Task: estimate the HSE06 hybrid DFT result for NiSnN<sub>2</sub> in I-42d, tetragonal.
Answer: calculated band gap 0.00 eV